With HSEsol, we obtain for the point defect Fe_Co (10-fold site) in ThCo₉Si₂ (I4₁/amd) (1/18 substitution) a D(E) averaged from about 0.4 eV below to about 0.4 eV above EF of 0.356 states/eV per atom, a degree of spin polarisation around EF of -1.60 %, a net magnetic moment of the simulation cell (spin only) of 29.23 μB and a largest single-site spin moment (m_max) of 2.993 μB. Calculations on the point defect Oᵢ⁰ in Ba₂PdCuP₂ (P6̄m2) (24-atom host supercell) with N12 yield a D(E) averaged from about 0.4 eV below to about 0.4 eV above EF of 0.256 states/eV per atom. With MS-PBEl, we obtain for a neutral Ag vacancy in AgCu2Al (P4mm) (32-atom cell) a D(E) averaged from about 0.4 eV below to about 0.4 eV above EF of 0.281 states/eV per atom. With optB88-vdW, we obtain for the point defect V_Hf⁰ in HfZrTiTe₆ (P3m1) (36-atom host supercell) a D(E) averaged from about 0.4 eV below to about 0.4 eV above EF of 0.500 states/eV per atom. With rev-vdW-DF2, we obtain for the point defect Sn_Nb (site 2 of 4) in Nb₆WIr (Amm2) (4.17% Sn doping) a D(E) averaged from about 0.4 eV below to about 0.4 eV above EF of 0.689 states/eV per atom. With GGA-PBEsol, we obtain for shandite-type Pd₃Tl₂S₂ a D(E) averaged from about 0.4 eV below to about 0.4 eV above EF of 0.506 states/eV per atom. With GGA-PBEsol, we obtain for the point defect Cᵢ⁰ in Ti₃HfCN₃ (Amm2) (32-atom host supercell) a D(E) averaged from about 0.4 eV below to about 0.4 eV above EF of 0.339 states/eV per atom. With rMS-RPBEl, we obtain for Nb substituting for Ta (next to 8 Ta) in Ta7Mo (C2/m) (1 in 28) a D(E) averaged from about 0.4 eV below to about 0.4 eV above EF of 1.186 states/eV per atom. Calculations on Y₆PdCu₅ (Cmmm) with BEEF-vdW yield a D(E) averaged from about 0.4 eV below to about 0.4 eV above EF of 0.726 states/eV per atom. Calculations on Pd₈AuSn₆ (R3̄) with HSE yield a D(E) averaged from about 0.4 eV below to about 0.4 eV above EF of 0.315 states/eV per atom. With r²SCAN, we obtain for Pt5GaP (P4/mmm) a D(E) averaged from about 0.4 eV below to about 0.4 eV above EF of 0.194 states/eV per atom. Calculations on a neutral Sc vacancy (next to 3 P and 3 S) in Sc6P2S3O (P-1) (36-atom cell) with vdW-DF3-opt2 yield a D(E) averaged from about 0.4 eV below to about 0.4 eV above EF of 0.373 states/eV per atom. Calculations on BaCaZn (P4/mmm) with HSE yield a D(E) averaged from about 0.4 eV below to about 0.4 eV above EF of 0.741 states/eV per atom, a G_Hill of 12.13 GPa, an E_Hill of 29.57 GPa, an elastic stiffness c11 of 37.63 GPa, an elastic stiffness c12 of 7.09 GPa and an elastic stiffness c13 of 10.56 GPa. Calculations on WMoRu₄Ir₂ (Amm2) with vdW-DF-cx yield a D(E) averaged from about 0.4 eV below to about 0.4 eV above EF of 0.727 states/eV per atom. With r²SCAN, we obtain for Si substituting for As in Zr3CAs (Cmcm) (1 in 6) a D(E) averaged from about 0.4 eV below to about 0.4 eV above EF of 0.426 states/eV per atom. Calculations on the point defect Sb_Bi in YSc₂CBi (P2/m) (1/6 substitution) with GGA-PBEsol yield a D(E) averaged from about 0.4 eV below to about 0.4 eV above EF of 0.731 states/eV per atom. With r²SCAN+rVV10, we obtain for the point defect Nb_V in Sc₂VNi₉ (P4/mmm) (1/4 substitution) a D(E) averaged from about 0.4 eV below to about 0.4 eV above EF of 0.663 states/eV per atom. Calculations on Cd substituting for In (12-fold site) in Sc3Rh2In4 (P-6) (1 in 12) with optB86b-vdW yield a D(E) averaged from about 0.4 eV below to about 0.4 eV above EF of 0.577 states/eV per atom. Calculations on the point defect Al_Pt⁰ (next to 1 Al, 2 Ge, 4 Pt and 4 Sc) in Sc₂Pt₄AlGe (Amm2) (24-atom host supercell) with r²SCAN yield a D(E) averaged from about 0.4 eV below to about 0.4 eV above EF of 0.326 states/eV per atom. Calculations on In₅AlAs₃Sb₃ (Amm2) with GGA-PBEsol yield a D(E) averaged from about 0.4 eV below to about 0.4 eV above EF of 0.357 states/eV per atom. With r²SCAN+SOC, we obtain for the point defect Sc_Ta in Ta₂VRh (P4₂/mmc) (1/16 substitution) a D(E) averaged from about 0.4 eV below to about 0.4 eV above EF of 0.756 states/eV per atom. With SCAN+rVV10, we obtain for the point defect Sb_P⁰ in Sr₄SbP₂ (I4̄2d) (28-atom host supercell) a D(E) averaged from about 0.4 eV below to about 0.4 eV above EF of 0.713 states/eV per atom. With HSE, we obtain for the point defect Cd_In in InAu₅Sb₂ (P2₁/m) (1/4 substitution) a D(E) averaged from about 0.4 eV below to about 0.4 eV above EF of 0.297 states/eV per atom. Calculations on α-MoB₂ (P6/mmm) with v2-sregTM yield a D(E) averaged from about 0.4 eV below to about 0.4 eV above EF of 0.493 states/eV per atom.